Computed values

Task: estimate the harmonic transition-state theory on r2SCAN+rVV10//rev-vdW-DF2 result for the surface reaction CO2(a) → CO(a) + O(a) on Ir(111) at a pre-existing CO coverage of 3.9 nm⁻² (cell cross-section 1.03 nm^2) (remark: the same calculation in rev-vdW-DF2 missed its lab check on clean surfaces' barriers).
Answer: 200 °C forward rate constant, log10(k/s⁻¹) 4.3, 300 °C forward rate constant, log10(k/s⁻¹) 5.4, 400 °C forward rate constant, log10(k/s⁻¹) 6.2, log10 of the site-normalized backward rate constant in s⁻¹ at unit coverages, 300 °C 0.4 and log10 of the reactive sticking probability at 300 °C, assuming no blocking by the layer -6.5

Task: estimate the harmonic transition-state theory on optB88-vdW//rev-vdW-DF2 result for the reaction Rh(CH2CHCHCH2)(Cp)* → Rh(CH2CHCHCH2)* + (Cp)* on Rh(211) precovered with 1.7 (Cp) per nm² (cell cross-section 1.78 nm^2) (remark: the same calculation in rev-vdW-DF2 missed its lab check on clean surfaces' barriers; the layer rearranges into a higher form than its reference, and a lower one may exist; the search may have missed a lower arrangement of the layer; may be too fast, as any rise to the separated fragments isn't counted).
Answer: 200 °C forward rate constant, log10(k/s⁻¹) 11.2, 300 °C forward rate constant, log10(k/s⁻¹) 11.6, 400 °C forward rate constant, log10(k/s⁻¹) 11.8 and log10 of the reactive sticking probability at 300 °C, assuming no blocking by the layer 0.0

Task: estimate the harmonic transition-state theory on r2SCAN+rVV10//rev-vdW-DF2 result for the reaction RuCp2* → Ru(cyclo[CCHCHCHCH])(Cp)* + H* on Ru(10-15) precovered with 11.8 H per nm² (cell cross-section 1.69 nm^2) (remark: the same calculation in rev-vdW-DF2 missed its lab check on clean surfaces' barriers; an adsorbate's ring lies on the surface, and has nearly left its metal; may be too fast, as any rise to the separated fragments isn't counted).
Answer: 200 °C forward rate constant, log10(k/s⁻¹) 8.8, 300 °C forward rate constant, log10(k/s⁻¹) 9.6 and 400 °C forward rate constant, log10(k/s⁻¹) 10.1

Q: What does harmonic transition-state theory on RPBE//rev-vdW-DF2 give for the reaction MoHCp(CO)3* → MoHCp(CO)2* + CO* on Mo(110) precovered with 11.4 H per nm² (1.75 nm² cell) (remark: it may split as it lands; the saddle has no imaginary mode on a rigid slab; DFT didn't follow the whole path; the saddle is mainly another motion than the bond's breaking; may be too fast, as any rise to the separated fragments isn't counted)?
A: The 200 °C forward rate constant, log10(k/s⁻¹) is 13.0, the 300 °C forward rate constant, log10(k/s⁻¹) is 13.1 and the 400 °C forward rate constant, log10(k/s⁻¹) is 13.1.

Q: What does harmonic transition-state theory on r2SCAN+rVV10//rev-vdW-DF2 give for Al(N(CH3)2)(Me-amd)* → Al(Me-amd)* + N(CH3)2* on the Al/Ru-terminated RuAl(110) surface (Me-amd: N,N'-dimethylacetamidinate) (remark: the same calculation in rev-vdW-DF2 missed its lab check on barriers; the slab's lower magnetic state isn't used)?
A: The 200 °C forward rate constant, log10(k/s⁻¹) is 5.2, the 300 °C forward rate constant, log10(k/s⁻¹) is 6.6, the 400 °C forward rate constant, log10(k/s⁻¹) is 7.6 and the log10 of the site-normalized backward rate constant in s⁻¹ at unit coverages, 300 °C is 9.8.

Q: What does harmonic transition-state theory on rev-vdW-DF2 give for the reaction Al(Me-amd)I* → Al(Me-amd)* + I* on Al/Cu-terminated θ-CuAl2(101) (Me-amd: N,N'-dimethylacetamidinate) (remark: this method missed its lab check on barriers)?
A: The 200 °C forward rate constant, log10(k/s⁻¹) is 11.5, the 300 °C forward rate constant, log10(k/s⁻¹) is 11.9, the 400 °C forward rate constant, log10(k/s⁻¹) is 12.2 and the log10 of the site-normalized backward rate constant in s⁻¹ at unit coverages, 300 °C is 11.6.